Computed values

crystal, system, theory, remark, quadrupole coupling C_Q of ⁶⁷Zn [MHz], field-gradient asymmetry η
amorphous InGaZnO4 generated with a cooling rate of 270 K/ps, "Zn atom (bonded to 4 O at 1.94 to 2.00 Å), pristine structure from quench run 4", r2SCAN, such values missed their lab check; a learned potential made the glass, -12.2, 0.81